Simulation summary

ScMgRu [Cmcm] by r2SCAN => L* value 76, CIE a* 1, CIELAB b* 0.00, chroma (C*_ab) 1
Nb2MoMn [Fm-3m] by r2SCAN => L* value 81, CIE a* -3, CIELAB b* -1, chroma (C*_ab) 3